First-principles data

| compound | case | functional | remark | energy to split into supported clusters of 4 and 2 atoms [eV] |
|---|---|---|---|---|
| 6-atom Cu cluster on α-SiO2(101) (cristobalite) with a surface Cl density of 4.9 nm⁻² | best structure from the search, no reaction with the substrate | HSE06+D3(BJ)//r2SCAN+rVV10 | the same calculation in r2SCAN+rVV10 missed its lab check; rests on an intact structure that is metastable against reacting with the surface | 1.87 |
| Ru6 cluster adsorbed on monolayer MoS2 | best structure from the search, no reaction with the substrate | DFT (PBEsol) | the same calculation in r2SCAN+rVV10 missed its lab check; rests on an intact structure that is metastable against reacting with the surface; its magnetic state differs between methods | 2.05 |